r2SCAN gives SrTa2O6 in No. 12 (temperature: 300 K) a phonon thermal conductivity in the a direction inside one 100 nm grain of 3.4 W m-1 K-1, a lattice contribution to the thermal conductivity along b within one grain of size 100 nm of 7.4 W m-1 K-1 and a lattice thermal conductivity along the c axis within a single 100 nm grain of 2.7 W m-1 K-1.
r2SCAN predicts that Ba3Pt2ZrO9 in No. 194 (temperature: 600 K) has a phonon thermal conductivity in the a direction inside one 100 nm grain of 1.6 W m-1 K-1, a lattice contribution to the thermal conductivity along b within one grain of size 100 nm of 1.6 W m-1 K-1 and a lattice thermal conductivity along the c axis within a single 100 nm grain of 1.9 W m-1 K-1.
r2SCAN predicts that MnV2Se2S2 in No. 12 (temperature: 600 K) has a phonon thermal conductivity in the a direction inside one 100 nm grain of 1.2 W m-1 K-1, a lattice contribution to the thermal conductivity along b within one grain of size 100 nm of 2.1 W m-1 K-1 and a lattice thermal conductivity along the c axis within a single 100 nm grain of 1.7 W m-1 K-1.
r2SCAN gives ZnBeS2 in I-42d (at 300 K) a phonon thermal conductivity in the a direction inside one 100 nm grain of 7.0 W m-1 K-1, a lattice contribution to the thermal conductivity along b within one grain of size 100 nm of 7.0 W m-1 K-1 and a lattice thermal conductivity along the c axis within a single 100 nm grain of 6.5 W m-1 K-1.
r2SCAN gives KPd2F5 in Pnma (at 300 K) a phonon thermal conductivity in the a direction inside one 100 nm grain of 0.58 W m-1 K-1, a lattice contribution to the thermal conductivity along b within one grain of size 100 nm of 1.2 W m-1 K-1 and a lattice thermal conductivity along the c axis within a single 100 nm grain of 1.1 W m-1 K-1.
r²SCAN+rVV10 predicts that ordered Ba0.25Ca0.75Se in No. 194 (temperature: 300 K) has a phonon thermal conductivity in the a direction inside one 100 nm grain of 3.9 W m-1 K-1, a lattice contribution to the thermal conductivity along b within one grain of size 100 nm of 3.9 W m-1 K-1 and a lattice thermal conductivity along the c axis within a single 100 nm grain of 2.7 W m-1 K-1.
r²SCAN+rVV10 predicts that K2CuP in Cmcm (at 300 K) has a phonon thermal conductivity in the a direction inside one 100 nm grain of 1.6 W m-1 K-1, a lattice contribution to the thermal conductivity along b within one grain of size 100 nm of 1.5 W m-1 K-1 and a lattice thermal conductivity along the c axis within a single 100 nm grain of 2.0 W m-1 K-1.
r²SCAN+U gives FeIn2PuO8 in No. 65 (temperature: 300 K) a phonon thermal conductivity in the a direction inside one 100 nm grain of 5.5 W m-1 K-1, a lattice contribution to the thermal conductivity along b within one grain of size 100 nm of 3.0 W m-1 K-1 and a lattice thermal conductivity along the c axis within a single 100 nm grain of 4.6 W m-1 K-1.
r²SCAN+rVV10 gives ZrGeSeS3 in Cmc21 (at 300 K) a phonon thermal conductivity in the a direction inside one 100 nm grain of 14 W m-1 K-1, a lattice contribution to the thermal conductivity along b within one grain of size 100 nm of 0.67 W m-1 K-1 and a lattice thermal conductivity along the c axis within a single 100 nm grain of 3.2 W m-1 K-1.
r²SCAN+U gives TbCrO3 in No. 62 (temperature: 300 K) a phonon thermal conductivity in the a direction inside one 100 nm grain of 5.3 W m-1 K-1, a lattice contribution to the thermal conductivity along b within one grain of size 100 nm of 5.2 W m-1 K-1 and a lattice thermal conductivity along the c axis within a single 100 nm grain of 5.0 W m-1 K-1.
r²SCAN+rVV10 gives TeO3 in No. 12 (temperature: 600 K) a phonon thermal conductivity in the a direction inside one 100 nm grain of 14 W m-1 K-1, a lattice contribution to the thermal conductivity along b within one grain of size 100 nm of 13 W m-1 K-1 and a lattice thermal conductivity along the c axis within a single 100 nm grain of 2.7 W m-1 K-1.
r²SCAN+U gives trirutile CoSb2O6 (temperature: 600 K) a phonon thermal conductivity in the a direction inside one 100 nm grain of 8.0 W m-1 K-1, a lattice contribution to the thermal conductivity along b within one grain of size 100 nm of 8.0 W m-1 K-1 and a lattice thermal conductivity along the c axis within a single 100 nm grain of 8.7 W m-1 K-1.
r²SCAN+U predicts that MnVO(PO4) in No. 2 (temperature: 600 K) has a phonon thermal conductivity in the a direction inside one 100 nm grain of 3.2 W m-1 K-1, a lattice contribution to the thermal conductivity along b within one grain of size 100 nm of 2.8 W m-1 K-1 and a lattice thermal conductivity along the c axis within a single 100 nm grain of 2.5 W m-1 K-1.
r²SCAN+rVV10 gives RbNbOBr4 in C2 (at 300 K) a phonon thermal conductivity in the a direction inside one 100 nm grain of 0.41 W m-1 K-1, a lattice contribution to the thermal conductivity along b within one grain of size 100 nm of 1.9 W m-1 K-1 and a lattice thermal conductivity along the c axis within a single 100 nm grain of 0.79 W m-1 K-1.
r2SCAN predicts that La2CuN2F2 in I4/mmm (at 600 K) (remark: metallic, and in good metals electrons carry most of the heat; the lattice part leaves out scattering by electrons, so may be too high) has a phonon thermal conductivity in the a direction inside one 100 nm grain of 2.7 W m-1 K-1, a lattice contribution to the thermal conductivity along b within one grain of size 100 nm of 2.7 W m-1 K-1 and a lattice thermal conductivity along the c axis within a single 100 nm grain of 1.5 W m-1 K-1.
r2SCAN gives Ru2O5 in C2/m (at 600 K) a phonon thermal conductivity in the a direction inside one 100 nm grain of 6.6 W m-1 K-1, a lattice contribution to the thermal conductivity along b within one grain of size 100 nm of 11 W m-1 K-1 and a lattice thermal conductivity along the c axis within a single 100 nm grain of 10 W m-1 K-1.